When orthorhombic Cs2CuSb [No. 63] (temperature: 600, doping: 20) is calculated with a constant relaxation time in r²SCAN with spin-orbit coupling, the n-type Seebeck coefficient S (CRTA, n = 10²⁰ cm⁻³, T = 600 K) is -292 μV/K and the p-type Seebeck coefficient S (CRTA, p = 10²⁰ cm⁻³, T = 600 K) is 349 μV/K.